Calculated properties

HSE06 on r2SCAN geometries gives a Zn atom (bonded to 4 O; 3.96 Å from the defect) at interstitial H (charge -1; as H on metal; nearest metals Ga at 1.6 Å, Zn at 2.2 Å, Ga at 2.5 Å, Zn at 2.9 Å and Zn at 3.0 Å) in amorphous oxide of Ga and Zn in the atomic ratio 1:1 (remark: such values missed their lab check; a learned potential made the glass; usually not the lowest form at this charge) a quadrupole coupling C_Q of ⁶⁷Zn of -14.4 MHz. r2SCAN with semicore states gives a Zn atom (bonded to 5 O at 1.93 to 2.23 Å) in a-InGaZnO (In:Ga:Zn = 1:3:2) (defect-free, quenched sample 6) (remark: such values missed their lab check; a learned potential made the glass) a quadrupole coupling C_Q of ⁶⁷Zn of -22.6 MHz. HSE06 on r2SCAN geometries predicts that a Zn atom (bonded to 4 O; 2.71 Å from the defect) at an O vacancy holding two H (charge +2; as one H on metal and a hydroxyl; the missing O was bonded to 4 Zn; nearest metals Zn at 1.9 Å, Zn at 1.9 Å, Zn at 2.1 Å, Zn at 3.2 Å and Zn at 3.4 Å) in amorphous oxide of In and Zn in the atomic ratio 1:3 (remark: such values missed their lab check; a learned potential made the glass; the sign means little, as η is near 1) has a quadrupole coupling C_Q of ⁶⁷Zn of -19.7 MHz. DFT (r2SCAN) gives a Zn atom (bonded to 4 O; 2.47 Å from the defect) at interstitial H (charge +1; as a hydroxyl; nearest metals Zn at 2.4 Å, Zn at 2.5 Å, Zn at 2.5 Å, In at 2.6 Å and In at 2.7 Å) in amorphous In-Ga-Zn oxide (In:Ga:Zn = 5:1:3) (remark: such values missed their lab check; a learned potential made the glass; the structure isn't a minimum in HSE06; includes a lasting rearrangement of the glass) a quadrupole coupling C_Q of ⁶⁷Zn of 24.9 MHz and a field-gradient asymmetry η of 0.35. HSE06 on r2SCAN geometries gives a Zn atom (bonded to 4 O; 3.89 Å from the defect) at an O vacancy holding one H (charge -1; as H on metal; the missing O was bonded to 3 In; nearest metals In at 1.9 Å, In at 2.0 Å, In at 2.7 Å, Zn at 3.0 Å and Zn at 3.1 Å) in amorphous oxide of In and Zn in the atomic ratio 2:1 (remark: such values missed their lab check; a learned potential made the glass; it may ionize in a larger cell; metals trap two of the electrons, and in HSE06 such forms are almost never as stable as charge +1) a quadrupole coupling C_Q of ⁶⁷Zn of -31.1 MHz. LAK on r2SCAN geometries gives a Zn atom (bonded to 4 O at 1.94 to 2.02 Å) (the higher in coupling of 2 such) in a-InGaZnO (In:Ga:Zn = 1:1:4) (defect-free, quenched sample 6) (remark: such values missed their lab check; a learned potential made the glass) a quadrupole coupling C_Q of ⁶⁷Zn of 24.0 MHz. LAK on r2SCAN geometries gives a Zn atom (bonded to 4 O; 2.98 Å from the defect) (the higher in coupling of 2 such) at interstitial H (charge -1; as H on metal; nearest metals In at 1.8 Å, Zn at 1.9 Å, Zn at 2.5 Å, Zn at 3.0 Å and Zn at 3.0 Å) in a-InGaZnO (In:Ga:Zn = 1:3:6) (remark: such values missed their lab check; a learned potential made the glass; usually not the lowest form at this charge) a quadrupole coupling C_Q of ⁶⁷Zn of 12.0 MHz. DFT (r2SCAN) predicts that a Zn atom (bonded to 4 O; 2.85 Å from the defect) at an O vacancy (charge 0; the missing O was bonded to 2 In and 2 Zn; nearest metals Zn at 1.7 Å, In at 1.9 Å, In at 2.3 Å, Zn at 2.3 Å and Zn at 2.9 Å) in amorphous oxide of In and Zn in the atomic ratio 1:5 (remark: such values missed their lab check; a learned potential made the glass; it may ionize in a larger cell) has a quadrupole coupling C_Q of ⁶⁷Zn of -16.0 MHz and a field-gradient asymmetry η of 0.40. LAK on r2SCAN geometries gives a Zn atom (bonded to 5 O; 3.25 Å from the defect) at an O vacancy with one H 2.3 Å away (charge -1; as H on metal; the missing O was bonded to 1 Ga and 3 Zn; the metals nearest to the vacant site are Zn at 1.3 Å, Ga at 1.5 Å, Zn at 2.0 Å, Zn at 2.4 Å and Zn at 3.5 Å) in amorphous oxide of Ga and Zn in the atomic ratio 1:5 (remark: such values missed their lab check; a learned potential made the glass; metals trap two of the electrons, and in HSE06 such forms are almost never as stable as charge +1) a quadrupole coupling C_Q of ⁶⁷Zn of -13.5 MHz. LAK on r2SCAN geometries gives a Zn atom (bonded to 4 O; 3.88 Å from the defect) at an O vacancy (charge 0; the missing O was bonded to 2 In and 2 Zn; nearest metals Zn at 2.1 Å, Zn at 2.2 Å, In at 2.3 Å, In at 2.6 Å and Zn at 3.3 Å) in amorphous oxide of In and Zn in the atomic ratio 1:2 (remark: such values missed their lab check; a learned potential made the glass; the sign means little, as η is near 1) a quadrupole coupling C_Q of ⁶⁷Zn of -8.6 MHz. LAK on r2SCAN geometries predicts that a Zn atom (bonded to 4 O; 3.90 Å from the defect) at two interstitial H from a split H2 (charge 0; as one H on metal and a hydroxyl; the metals nearest to either H are Zn at 1.7 Å, Zn at 1.8 Å, Zn at 2.2 Å, In at 2.6 Å and In at 2.8 Å) in a-InGaZnO (In:Ga:Zn = 2:1:3) (remark: such values missed their lab check; a learned potential made the glass) has a quadrupole coupling C_Q of ⁶⁷Zn of 24.6 MHz. HSE06 on r2SCAN geometries gives a Zn atom (bonded to 4 O; 3.64 Å from the defect) at an O vacancy holding two H (charge +2; as one H on metal and a hydroxyl; the missing O was bonded to 2 Ga and 1 Zn; nearest metals Ga at 1.7 Å, Zn at 2.0 Å, Ga at 2.5 Å, Zn at 2.9 Å and Ga at 3.1 Å) in amorphous Ga-Zn oxide (Ga:Zn = 2:1) (remark: such values missed their lab check; a learned potential made the glass; includes a lasting rearrangement of the glass) a quadrupole coupling C_Q of ⁶⁷Zn of -21.6 MHz. DFT (r2SCAN) gives a Zn atom (bonded to 4 O; 2.91 Å from the defect) (the higher in coupling of 2 such) at an O vacancy with one H 3.6 Å away (charge -1; as H on metal; the missing O was bonded to 2 In and 1 Zn; the metals nearest to the vacant site are Zn at 1.4 Å, Ga at 1.5 Å, In at 2.4 Å, Zn at 2.9 Å and Zn at 3.5 Å) in amorphous InGaZnO4 (cooled at 3 K/ps) (remark: such values missed their lab check; a learned potential made the glass; metals trap two of the electrons, and in HSE06 such forms are almost never as stable as charge +1) a quadrupole coupling C_Q of ⁶⁷Zn of 27.5 MHz and a field-gradient asymmetry η of 0.33. r2SCAN with semicore states gives a Zn atom (bonded to 4 O at 1.95 to 2.04 Å) in a-InGaZnO (In:Ga:Zn = 2:3:1) (defect-free, quenched sample 8) (remark: such values missed their lab check; a learned potential made the glass) a quadrupole coupling C_Q of ⁶⁷Zn of -20.4 MHz. DFT (r2SCAN) gives a Zn atom (neighbours O at 1.99, 1.99, 2.01, 2.02 and 2.32 Å; nearest metal Zn at 3.02 Å; 2.21 Å from the defect) at interstitial H (charge +1; as a hydroxyl; nearest metals Zn at 2.2 Å, Ga at 2.5 Å, Zn at 2.5 Å, Zn at 2.9 Å and Ga at 3.0 Å) in amorphous oxide of Ga and Zn in the atomic ratio 1:2 (remark: such values missed their lab check; a learned potential made the glass) a quadrupole coupling C_Q of ⁶⁷Zn of -7.7 MHz and a field-gradient asymmetry η of 0.39. LAK on r2SCAN geometries predicts that a Zn atom (bonded to 4 O at 1.90 to 2.07 Å) in a-InGaZnO (In:Ga:Zn = 5:1:6) (defect-free, quenched sample 7) (remark: such values missed their lab check; a learned potential made the glass) has a quadrupole coupling C_Q of ⁶⁷Zn of 33.5 MHz. r2SCAN with semicore states predicts that a Zn atom (bonded to 4 O at 1.93 to 2.04 Å) in a-InGaZnO (In:Ga:Zn = 1:1:2) (defect-free, quenched sample 7) (remark: such values missed their lab check; a learned potential made the glass) has a quadrupole coupling C_Q of ⁶⁷Zn of -9.7 MHz. HSE06 on r2SCAN geometries gives a Zn atom (bonded to 4 O; 2.75 Å from the defect) at interstitial H (charge -1; as a hydroxyl; nearest metals Ga at 2.4 Å, Ga at 2.5 Å, Zn at 2.8 Å, Ga at 2.9 Å and Ga at 3.0 Å) in amorphous oxide of Ga and Zn in the atomic ratio 5:1 (remark: such values missed their lab check; a learned potential made the glass; metals trap two of the electrons; includes a lasting rearrangement of the glass; the sign means little, as η is near 1) a quadrupole coupling C_Q of ⁶⁷Zn of -14.7 MHz. HSE06 on r2SCAN geometries predicts that a Zn atom (with a share of the trapped electrons; neighbours O at 1.91, 1.97 and 2.06 Å; nearest metal Ga at 2.52 Å; 2.91 Å from the defect) at interstitial H (charge -1; as a hydroxyl; nearest metals Ga at 2.4 Å, In at 2.8 Å, Zn at 2.9 Å, Zn at 3.0 Å and Ga at 3.6 Å) in a-InGaZnO (In:Ga:Zn = 3:2:1) (remark: such values missed their lab check; a learned potential made the glass; it may ionize in a larger cell; metals trap two of the electrons, and in HSE06 such forms are almost never as stable as charge +1; includes a lasting rearrangement of the glass) has a quadrupole coupling C_Q of ⁶⁷Zn of 32.0 MHz and a field-gradient asymmetry η of 0.25. LAK on r2SCAN geometries gives a Zn atom (bonded to 5 O; 3.64 Å from the defect) at interstitial H (charge +1; as a hydroxyl; nearest metals Zn at 2.5 Å, In at 2.5 Å, Ga at 2.7 Å, In at 2.7 Å and In at 2.9 Å) in a-InGaZnO (In:Ga:Zn = 2:1:1) (remark: such values missed their lab check; a learned potential made the glass; includes a lasting rearrangement of the glass) a quadrupole coupling C_Q of ⁶⁷Zn of 14.8 MHz.